DFT results

MoSTe, sheet, two layers, parallel, Te over S by r2SCAN+rVV10 (remark: doubtful) -> vacuum work function 6.04 eV